Computed values

We ran DFT-r2SCAN on Au-197 Mossbauer data on Ca₂FeAuN (space group P4/mmm, tetragonal) and found that its quadrupole splitting (Au) is -0.21 mm/s.
When Ir-193 Mossbauer data on La₃IrSb (space group Pnma, orthorhombic) is calculated with r2SCAN+rVV10, the quadrupole splitting (Ir) is 7.28 mm/s, the field gradient Vzz (Ir) is 47.2 ×10²¹ V/m² and the field gradient's asymmetry (Ir) is 0.08.
When the 193Ir Mössbauer spectrum of CaIrGa5 (space group P4/mmm) is calculated with DFT-r2SCAN, the quadrupole splitting (Ir) is 0.45 mm/s, the field gradient Vzz (Ir) is 2.90 ×10²¹ V/m² and the field gradient's asymmetry (Ir) is 0.00.
When Au-197 Mossbauer data on FrAuPuSe₃ (space group Cmcm, orthorhombic) is calculated with r2SCAN+rVV10, the quadrupole splitting (Au) is -1.23 mm/s, the field gradient Vzz (Au) is -11.5 ×10²¹ V/m² and the field gradient's asymmetry (Au) is 0.12.
We ran r2SCAN+rVV10 on Au-197 Mossbauer data on CsHgAuSe₂ (space group Cmme, orthorhombic) and found that its quadrupole splitting (Au) is -5.26 mm/s, its field gradient Vzz (Au) is -48.5 ×10²¹ V/m² and its field gradient's asymmetry (Au) is 0.37.
When Ir-193 Mossbauer data on TaMnIr₂ (space group I4/mmm, tetragonal) is calculated with DFT-r2SCAN, the quadrupole splitting (Ir) is 1.13 mm/s, the field gradient Vzz (Ir) is 7.33 ×10²¹ V/m² and the field gradient's asymmetry (Ir) is 0.10.
We ran r2SCAN+rVV10 on Au-197 Mossbauer data on TlAuZrSe₃ (space group P2₁/m, monoclinic) and found that its quadrupole splitting (Au) is -0.87 mm/s, its field gradient Vzz (Au) is -7.98 ×10²¹ V/m² and its field gradient's asymmetry (Au) is 0.41.
We ran DFT-r2SCAN on Au-197 Mossbauer data on MnPtAu₂ (space group P4/mmm, tetragonal) and found that its quadrupole splitting (Au) is 1.38 mm/s.
We ran DFT-r2SCAN on Ir-193 Mossbauer data on CaIrZn₂ (space group Cmcm, orthorhombic) and found that its quadrupole splitting (Ir) is 0.52 mm/s, its field gradient Vzz (Ir) is 3.07 ×10²¹ V/m² and its field gradient's asymmetry (Ir) is 0.80.
We ran DFT-r2SCAN on Au-197 Mossbauer data on Pt₂Ag₇Au₂ (space group C2/m, monoclinic) and found that its quadrupole splitting (Au) is -1.03 mm/s, its field gradient Vzz (Au) is -9.41 ×10²¹ V/m² and its field gradient's asymmetry (Au) is 0.46.
When Au-197 Mossbauer data on Hf₃NiRhAuAl₃ (space group P6̄, hexagonal) is calculated with DFT-r2SCAN, the quadrupole splitting (Au) is 2.31 mm/s, the field gradient Vzz (Au) is 21.8 ×10²¹ V/m² and the field gradient's asymmetry (Au) is 0.00.
We ran DFT-r2SCAN on Ir-193 Mossbauer data on V₃IrPt₂ (space group P4/mmm, tetragonal) and found that its quadrupole splitting (Ir) is 1.10 mm/s, its field gradient Vzz (Ir) is 7.16 ×10²¹ V/m² and its field gradient's asymmetry (Ir) is 0.00.